r2SCAN molecular dynamics gives one impact of a neutral 50 eV Ar atom on reconstructed β-Si$_3$N$_4$(0001) without any termination (at 30° polar incidence onto a 0 K slab, trajectory passing 0.99 Å from N 1.7 Å below the top and 1.98 Å from Si 1.9 Å below the top, depths measured from the host's highest atom, positive downward, negative above) (remark: one trajectory, not a mean) a gain in potential energy (at 29.4 fs) of 20.15 eV, a gain in potential energy (at 30.5 fs) of 21.69 eV, a gain in potential energy (at 63.5 fs) of 30.85 eV, a gain in potential energy (at 130.8 fs) of 24.75 eV, a gain in potential energy (at 176.8 fs) of 19.40 eV and a gain in potential energy (at 215.7 fs) of 19.27 eV.
r2SCAN molecular dynamics predicts that one impact of a neutral 15 eV Ar atom on rearranged form of amorphous SiO2 with F (incident along the normal, aimed at a point 0.1 Å from the highest atom, which is F, on a line that passes 0.10 Å from F 0.8 Å above the top and 1.02 Å from Si 0.4 Å below the top, slab at 0 K, depths below the host's highest atom, negative above it) (remark: the total energy wasn't well conserved; one trajectory, not a mean; a learned potential made the glass) has a gain in potential energy (at 1.3 fs) of 0.00 eV, a gain in potential energy (at 8.9 fs) of 0.13 eV, a gain in potential energy (at 16.7 fs) of 1.90 eV, a gain in potential energy (at 24 fs) of 6.39 eV, a gain in potential energy (at 28.1 fs) of 6.40 eV and a gain in potential energy (at 69.5 fs) of 8.54 eV.
r2SCAN molecular dynamics gives one impact of a neutral 75 eV Ar atom on bare Mo(110) (incident along the normal, on a line that passes 0.87 Å from Mo at the top and 0.84 Å from Mo 2.1 Å below the top, slab at 0 K, depths below the host's highest atom, negative above it) (remark: one trajectory, not a mean) a gain in potential energy (at 23.5 fs) of 16.20 eV, a gain in potential energy (at 41 fs) of 26.44 eV, a gain in potential energy (at 99.6 fs) of 40.36 eV, a gain in potential energy (at 159.3 fs) of 35.08 eV, a gain in potential energy (at 197.3 fs) of 29.50 eV and a gain in potential energy (at 237.6 fs) of 29.36 eV.
r2SCAN molecular dynamics predicts that one impact of a neutral 15 eV Ar atom on initially bare W(110) after adding 14.2 F per nm² (incident along the normal, aimed at a point 0.1 Å from the middle of the widest gap between the top atoms, on a line that passes 1.92 Å from F 1.6 Å above the top and 1.74 Å from F 1.2 Å above the top, slab at 0 K, depths below the host's highest atom, negative above it) (remark: one trajectory, not a mean) has a gain in potential energy (at 55.1 fs) of 6.76 eV, a gain in potential energy (at 69.2 fs) of 5.58 eV, a gain in potential energy (at 82.9 fs) of 6.08 eV, a gain in potential energy (at 96.1 fs) of 5.90 eV, a gain in potential energy (at 109.1 fs) of 5.65 eV and a gain in potential energy (at 150.1 fs) of 5.55 eV.